RPBE//r2SCAN+rVV10 run on bare Cu(111), inhibitor layer of 1,2,4-triazole (bound by triazole → C2H2N3* + ½ H2), 1.48 nm² cell (remark: r2SCAN+rVV10 missed its lab check on layers' densities and losses) finished: reaction energy per added molecule (from 4 to 4.7 per nm²) = 0.51 eV, reaction energy per added molecule (from 4.7 to 5.4 per nm²) = 1.81 eV, reaction energy per added molecule (from 5.4 to 6.1 per nm²) = 2.52 eV
r2SCAN+rVV10 run on bare Mo(110), inhibitor layer of trimethoxy(propyl)silane (bound by Si(nPr)(OMe)3 → SiC5H13O2* + CH2O* + ½ H2), 1.54 nm² cell (remark: this method missed its lab check on layers' densities and losses; its electronic state is in doubt; the first product reacted further) finished: reaction energy per added molecule (from 2 to 2.6 per nm²) = 0.78 eV
optB88-vdW on rev-vdW-DF2 geometries run on clean Ag(111) single-crystal surface, ordered monolayer of the thiol C18H38S (R-SH → RS* + ½ H2, R = octadecyl) (remark: not checked against measurements; without the metal adatoms that real thiolates bind; a small difference, which magnifies errors) finished: reaction energy per added molecule (on going from 3.97 to 4.63 per nm², negative if favourable) = -2.9 eV, reaction energy per added molecule (on going from 4.63 to 5.56 per nm², negative if favourable) = -2.7 eV
r2SCAN+rVV10 run on clean (110) facet of W, inhibitor layer of imidazole (bound by imidazole → C3H3N2* + ½ H2), 1.48 nm² cell (remark: this method missed its lab check on layers' densities and losses) finished: reaction energy per added molecule (from 4 to 4.7 per nm²) = -1.60 eV, reaction energy per added molecule (from 4.7 to 5.4 per nm²) = -0.99 eV, reaction energy per added molecule (from 5.4 to 6.1 per nm²) = -0.48 eV, reaction energy per added molecule (from 6.1 to 6.7 per nm²) = 0.87 eV
ωB97M-V//r2SCAN+rVV10 run on OH-terminated amorphous HfO2 (6.7 OH nm⁻²), inhibitor layer of benzaldehyde (bound by benzaldehyde → benzaldehyde*), 1.19 nm² cell (remark: r2SCAN+rVV10 missed its lab check on layers' densities and losses; one more molecule would fit; one patch of a glass that a learned potential made; this layer may not form) finished: reaction energy per added molecule (from 0 to 0.8 per nm²) = -1.45 eV, reaction energy per added molecule (from 0.8 to 1.7 per nm²) = -0.78 eV
rev-vdW-DF2 run on clean α-Al2O3(0001) surface, ordered monolayer of the carboxylic acid C13H10O2 (R-COOH → RCOO* + H*, R = biphenyl-4-yl, H* on a surface anion) (remark: not checked against measurements; a small difference, which magnifies errors) finished: reaction energy per added molecule (on going from 2.56 to 3.41 per nm², negative if favourable) = -3.5 eV, reaction energy per added molecule (on going from 3.41 to 5.11 per nm², negative if favourable) = -2.5 eV
optB88-vdW//r2SCAN+rVV10 run on clean TiN(100), inhibitor layer of imidazole (bound by imidazole → C3H3N2* + ½ H2), 1.78 nm² cell (remark: r2SCAN+rVV10 missed its lab check on layers' densities and losses) finished: reaction energy per added molecule (from 3.9 to 4.5 per nm²) = -0.20 eV
ωB97M-V//r2SCAN+rVV10 run on amorphous WO3 with an OH density of 4.1 nm⁻², as a model of native W oxide, inhibitor layer of acetylacetone (enol) (bound by Hacac → C5H7O2* + H*), 1.46 nm² cell (remark: r2SCAN+rVV10 missed its lab check on layers' densities and losses; one more molecule would fit; one patch of a glass that a learned potential made; this layer may not form) finished: reaction energy per added molecule (from 0 to 0.7 per nm²) = -1.26 eV, reaction energy per added molecule (from 0.7 to 1.4 per nm²) = -0.08 eV
optB88-vdW on rev-vdW-DF2 geometries run on α-quartz SiO2(0001) with 9.7 geminal silanols per nm², ordered monolayer of the silanetriol C10H7F17O3Si (O-H* + R-Si(OH)3 → O-Si(OH)2R* + H2O, R = 1H,1H,2H,2H-perfluorodecyl) (remark: not checked against measurements; the silanes aren't cross-linked; a small difference, which magnifies errors) finished: reaction energy per added molecule (on going from 2.44 to 3.25 per nm², negative if favourable) = -0.8 eV
RPBE//r2SCAN+rVV10 run on clean (0001) facet of Ru, inhibitor layer of dichlorodimethylsilane (bound by SiMe2Cl2 → SiC2H5Cl2* + ½ H2), 1.57 nm² cell (remark: r2SCAN+rVV10 missed its lab check on layers' densities and losses; a molecule has in effect broken) finished: reaction energy per added molecule (from 0.6 to 1.3 per nm²) = 0.35 eV, reaction energy per added molecule (from 1.3 to 1.9 per nm²) = 1.23 eV
HSE06-D3(BJ)//r2SCAN+rVV10 run on OH-terminated amorphous TiO2 (4.1 OH nm⁻²), inhibitor layer of butylphosphonic acid (bound by BuPO3H2 + OH* → PC4H10O3* + H2O), 1.46 nm² cell (remark: r2SCAN+rVV10 missed its lab check on layers' densities and losses; one patch of a glass that a learned potential made) finished: reaction energy per added molecule (from 0 to 0.7 per nm²) = -1.65 eV, reaction energy per added molecule (from 0.7 to 1.4 per nm²) = -1.42 eV, reaction energy per added molecule (from 1.4 to 2 per nm²) = -1.24 eV, reaction energy per added molecule (from 2 to 2.7 per nm²) = -1.74 eV, reaction energy per added molecule (from 2.7 to 3.4 per nm²) = -1.06 eV, reaction energy per added molecule (from 3.4 to 4.1 per nm²) = -0.11 eV
r2SCAN+rVV10 on rev-vdW-DF2 geometries run on clean Co(0001) single-crystal surface, ordered monolayer of the thiol C8H18S (R-SH → RS* + ½ H2, R = octyl) (remark: not checked against measurements; a small difference, which magnifies errors) finished: reaction energy per added molecule (on going from 3.81 to 4.76 per nm², negative if favourable) = -2.3 eV, reaction energy per added molecule (on going from 4.76 to 5.44 per nm², negative if favourable) = -2.7 eV
r2SCAN+rVV10 run on a-Si3N4 surface bearing 4.3 NH2 groups and 4.3 NH groups per nm², inhibitor layer of pinacolborane (bound by HBpin + H* → BC6H12O2* + H2), 1.16 nm² cell (remark: this method missed its lab check on layers' densities and losses; one patch of a glass that a learned potential made; the slab has a lower form) finished: reaction energy per added molecule (from 0 to 0.9 per nm²) = -1.25 eV, reaction energy per added molecule (from 0.9 to 1.7 per nm²) = -1.24 eV, reaction energy per added molecule (from 1.7 to 2.6 per nm²) = -0.72 eV
optB88-vdW on rev-vdW-DF2 geometries run on clean Pt(111) single-crystal surface, ordered monolayer of the thiol C4H10S (R-SH → RS* + ½ H2, R = butyl) (remark: not checked against measurements; a small difference, which magnifies errors) finished: reaction energy per added molecule (on going from 3.75 to 4.28 per nm², negative if favourable) = -1.4 eV, reaction energy per added molecule (on going from 4.28 to 5.00 per nm², negative if favourable) = -1.5 eV
optB88-vdW//r2SCAN+rVV10 run on Cu2O(100) with 5.6 bridging OH/nm² (model of native copper oxide), inhibitor layer of bis(dimethylamino)dimethylsilane (bound by SiMe2(NMe2)2 + H* → SiC4H12N* + C2H7N), 1.43 nm² cell (remark: r2SCAN+rVV10 missed its lab check on layers' densities and losses) finished: reaction energy per added molecule (from 0 to 0.7 per nm²) = -1.22 eV, reaction energy per added molecule (from 0.7 to 1.4 per nm²) = -1.38 eV, reaction energy per added molecule (from 1.4 to 2.1 per nm²) = -0.69 eV